First-principles data

amorphous indium gallium zinc oxide with an atomic ratio of In:Ga:Zn = 3:1:2, O atom (bonded to 2 In, 1 Ga and 1 Zn; 2.87 Å from the defect) at an O vacancy (charge +2; the missing O was bonded to 2 In and 2 Zn; nearest metals Zn at 1.9 Å, In at 2.2 Å, In at 2.3 Å, Zn at 2.5 Å and In at 3.6 Å) by DFT-r2SCAN (remark: not checked against measurements; a learned potential made the glass; without the cell's charged background, about 0.2 eV higher per unit of positive charge; with the core hole its sign may differ) => O 1s binding energy shift in the initial-state approximation, relative to the O mean in the pristine film 0.51 eV, change in the atom's initial-state O 1s binding energy on introducing the defect -0.11 eV
hydroxylated (-111)-oriented monoclinic HfO2 surface with 2.3 × 10¹⁴ terminal and 2.3 × 10¹⁴ bridging OH per cm², gain peak (mostly the O-H stretch of OH bonded to two Hf) in the infrared difference spectrum (after less before, reacting groups only, field normal to the surface, 20 cm-1 line width) of the step O-H* + SiMe3(NMe2) → O-SiMe3* + HNMe2, 1.3 nm² surface cell by r2SCAN+rVV10 (remark: such values missed their lab check in r2SCAN+rVV10; the product may have lower forms) => harmonic vibrational frequency 3747 1/cm
tetragonal (P42/nmc) Hf0.5Zr0.5O2 with Al on 6.25% of the cation sites, Ce on 3.12% of the cation sites and compensating vacancies on 1.56% of the O sites, stress-free, one quasi-random Zr15Hf14Al2CeO63 cell by HSE06 on r2SCAN+rVV10 geometries (remark: not checked against measurements; the tetragonal cell is distorted, and is tetragonal only on average) => highest occupied level relative to that of the polar Pca2_1 phase, aligned at the anions -0.11 eV, ΔEC relative to the polar Pca21 phase (aligned at the anions) 0.39 eV
Si3N4 on the polar faces of Al0.25Ga0.75N, mean line of the regular N atoms inside the amorphous Si3N4 in a stack by PBEsol ΔSCF on HSE06 geometries (remark: one small model of the interface; includes this model's interface dipole) => EB − ⟨EB⟩ for N 1s (average taken inside the Al0.25Ga0.75N) 0.14 eV
TiAl3 in #139, bound Cl–vacancy pair, with the vacancy on the Ti site,, 3 Ti and 9 Al around Cl, one Al hop giving V_Al + Al_Ti, vacancy E_f included, relative to Cl in Cl2(g) and removed Ti in its elemental phase by r2SCAN+rVV10 on rescaled r2SCAN geometries (remark: not checked against measurements) => solution energy E_sol excluding zero-point energy 2.94 eV, ZPE-corrected solution energy (ZPE from r2SCAN) 2.96 eV
half-Heusler MgAuSn by DFT-PBEsol (remark: not checked against measurements) => Fermi surface area (both spin channels included) 25.4 Å⁻², ⟨vF⟩ 10.8 ×10⁵ m/s, electronic density of states at the Fermi energy, N(EF) 0.339 states/(eV atom)
Si, complex of a substitutional Au dopant and a H interstitial defect, charge +1, spin 1/2, about C1 symmetry, nucleus: Si with 4 Si at 2.35 to 2.36 Å, 3.8 Å from the atom with the most spin by DFT-HSE06 (remark: the isotropic part lacks core polarization) => ²⁹Si isotropic hyperfine coupling constant -17.3 MHz, ²⁹Si anisotropic hyperfine parameter b (with A∥ = a + 2b) -4.68 MHz
AlMe3 adsorbed on bare β-Ga2O3(010), molecular adsorption, coverage 0.73 nm⁻² by rev-vdW-DF2//r2SCAN+rVV10 (remark: not checked against measurements; partly dissociated, with a bond stretched by over 18%; the surface is metastable, as it has a lower form; at best metastable, as a reacted form is lower in r2SCAN+rVV10) => adsorption energy referenced to half a gas-phase Al2Me6 dimer -1.87 eV
an adlayer of MoCp on Mo(110), 1.75 nm² cell by optB88-vdW//rev-vdW-DF2 (remark: not checked against measurements; lies above a mixture of thinner and denser layers in rev-vdW-DF2) => ΔEf per adsorbate at 1.1 nm^-2 vs. Mo(s), CH4(g), H2(g), mean 4.43 eV, ΔEf per adsorbate at 2.3 nm^-2 vs. Mo(s), CH4(g), H2(g), mean 4.46 eV
gas-phase dissociation Ta(NtBu)F3⁺ → TaF3 + NtBu⁺ (rearranged) by ωB97M-V//ωB97X-D3(BJ) (remark: not checked against measurements) => dissociation energy at 0 K 2.57 eV
substitutional Au on the W site in freestanding 2H-WS2 monolayer by r2SCAN+rVV10+SOC (remark: such values missed their lab check) => (+1/0) CTL above the VBM 0.16 eV, (+1/0) CTL below the CBM 1.55 eV, vacuum-referenced (+1/0) charge transition level -5.56 eV, (0/-1) CTL above the VBM 1.13 eV, (0/-1) CTL below the CBM 0.58 eV, vacuum-referenced (0/-1) charge transition level -4.59 eV
TaN in #187, substrate-free layer, 0.72 nm thick, parallel to the (0001) plane, 5 atomic planes, Ta termination on each side, ordered Cl adsorption on the top surface at 6.7 atoms nm⁻² by DFT-r2SCAN => relaxed interlayer distance between layers 1 and 2 from the top 1.437 Å, relaxed interlayer distance between layers 2 and 3 from the top 1.451 Å, relaxed interlayer distance between layers 3 and 4 from the top 1.413 Å
CoSi2 in #225, substrate-free layer, 1.24 nm thick, parallel to the (100) plane, thickness 9 atomic layers, two Si-terminated surfaces, T = 300 K, I ∥ [011], resolved by atomic-sphere weights by DFT-r2SCAN => proportion of the total ballistic conductance G_bal in atomic plane 1 from the top (a plane of silicon) 10.1 %, proportion of the total ballistic conductance G_bal in atomic plane 2 from the top (a plane of cobalt) 20.1 %, proportion of the total ballistic conductance G_bal in atomic plane 3 from the top (a plane of silicon) 3.9 %, proportion of the total ballistic conductance G_bal in atomic plane 4 from the top (a plane of cobalt) 14.1 %, proportion of the total ballistic conductance G_bal in atomic plane 5 from the top (a plane of silicon) 3.7 %
Si-F bond breaking in SiF3-F (etchant: NH3, solvent: water), extra explicit waters: 3, etchant: 1 M, mechanism: associative by ωB97M-V/SMD//B3LYP-D4 (remark: this method missed its lab check) => Gibbs free energy of association of the separated reactants into the reactant complex at 25 °C 31.3 kJ/mol, free energy of intermediate 1 (adduct) at 25 °C with respect to the separated reactants -65.6 kJ/mol, TS2 free energy vs. free reactants (2 H transfers, 25 °C) -12.4 kJ/mol, relative Gibbs energy of the adduct INT2 (25 °C, separated reactants as zero) -12.6 kJ/mol, free-energy change at 25 °C on going from the isolated reactants to the third transition state (formation of the Si-N bond) 7.9 kJ/mol, ΔG(separated reactants → adduct IM3) at 25 °C -52.3 kJ/mol
bilayer of GaSe-type In2SSe (Se-In-In-S from the bottom) on InSe sliding from AbbA BccB to AbbA CaaC stacking, bottom-up stacking notation, uppercase anions, strained into a commensurate 1×1 cell by rev-vdW-DF2 (remark: not checked against measurements; sensitive to the choice of valence shells) => interlayer binding energy (in AbbA CaaC stacking) 15.98 meV/Å², sliding barrier (out of AbbA CaaC stacking) 18.85 meV per unit cell, sliding barrier per area (out of AbbA CaaC stacking) 1.364 meV/Å², sliding barrier (out of AbbA BccB stacking) 18.43 meV per unit cell, peak interlayer shear stress (out of AbbA CaaC stacking) 296 MPa
the reaction OH* → H* + O* on Ru(0001) by optB88-vdW//rev-vdW-DF2 (remark: the same calculation in rev-vdW-DF2 missed its lab check) => Ea from the adsorbed reactant 0.94 eV
Ge(100)-(2×1) with OH-Ge-Ge-H dimers, all oriented the same way along the row, reaction O-H* + ZrCl4 → O-ZrCl3* + HCl (first ligand exchange), 1.28 nm² supercell by transition-state theory on HSE06-D3(BJ)//r2SCAN+rVV10 (remark: r2SCAN+rVV10 missed its lab check on barriers) => common logarithm of the rate constant in s⁻¹ for the adsorbed reactant to cross the barrier at 100 °C 2.3, common logarithm of the rate constant in s⁻¹ for the adsorbed reactant to cross the barrier at 200 °C 4.6, common logarithm of the rate constant in s⁻¹ for the adsorbed reactant to cross the barrier at 300 °C 6.0, common logarithm of the rate constant in s⁻¹ for the adsorbed reactant to cross the barrier at 400 °C 7.1
amorphous indium gallium zinc oxide with an atomic ratio of In:Ga:Zn = 1:2:1, O atom (neighbours Ga at 1.88 Å (which has 4 O), Zn at 1.92 Å (4 O), Zn at 1.95 Å (4 O)), pristine structure from quench run 4, 1 eV line broadening, absolute energy scale set by the measured peak of ZnO by r2SCAN with half a core hole (remark: not checked against measurements; a learned potential made the glass) => O K-edge XAS peak cross-section (1st of 2 peaks) 1.10 Mb, O K-edge XAS intensity at the top of peak 2 of 2 (as a cross section) 0.78 Mb
[In(HP2O7)(OH)(H2O)3]⁻(aq), octahedral, singlet, ligand bound by 2 phosphoryl O, protonated at phosphoryl O; ligand, in any protonation state: pyrophosphate by ωB97M-V/SMD//B3LYP-D4 with no outer waters => lowest Wiberg bond order from In to the ligand's phosphoryl O 0.35, highest Wiberg bond order from In to the ligand's phosphoryl O 0.39, In–OH Wiberg bond index 0.59, minimum indium–water Wiberg bond index 0.26, largest In–water Wiberg bond order 0.29
decomposition of adsorbed CH2NC to adsorbed CH2 and CN over the Mo/N-terminated (001) surface of β-Mo2N by harmonic transition-state theory on RPBE//rev-vdW-DF2 => log₁₀(k_−1/s⁻¹), reverse step, per site with θ = 1 for each reacting adsorbate, T = 300 °C 0.1
M-phase (P21/c) ZrO2 (111) film with 5 layers of metal ions and vacuum on both sides, with 6 adsorbed H2O per face in a 49 Å² surface unit cell by one-shot HSE06 on r2SCAN+rVV10 orbitals and geometries (remark: not checked against measurements; some molecules are loosely bound and turn easily; sensitive to the arrangement of H) => IP − IP_bare (each from the bulk valence band edge and averaged over both faces) -1.02 eV
T-phase (P4mm) BaTiO3 (001) layer between two grounded Pt (001) contacts, 17 cation planes thick, ending in TiO2, at -1% biaxial strain, fcc Pt strained to fit the film, abrupt single-domain model, at the interface that the polarization points toward by r2SCAN+rVV10 (remark: not checked against measurements) => N_contacts/A for O(film)–Pt(electrode) 13.0 per nm², minimum distance between O in the film and Pt in the electrode 2.17 Å, average O(film)–Pt(electrode) contact distance 2.17 Å, N_contacts/A for Ti(film)–Pt(electrode) 26.0 per nm², minimum distance between Ti in the film and Pt in the electrode 2.81 Å, average Ti(film)–Pt(electrode) contact distance 2.81 Å
zinc blende ZnO co-doped with 8.33% Li and 8.33% In on the cation sites, cell and ions relaxed to zero stress, single Zn40Li4In4O48 SQS cell by r2SCAN+rVV10 => CN_eff(Zn) 4.0, average bond length of Zn 1.965 Å, CN_eff(In) 4.0, average bond length of In 2.058 Å, CN_eff(Li) 3.9, average bond length of Li 1.961 Å
CNH(ads) → NH(ads) + C(ads) on Ni(111) by harmonic transition-state theory on r2SCAN+rVV10//rev-vdW-DF2 (remark: the same calculation in rev-vdW-DF2 missed its lab check on barriers) => log10(kf/s⁻¹) at 200 °C -4.4, log10(kf/s⁻¹) at 300 °C -1.7, log10(kf/s⁻¹) at 400 °C 0.3, log₁₀(k_−1/s⁻¹), reverse step, per site with θ = 1 for each reacting adsorbate, T = 300 °C 0.9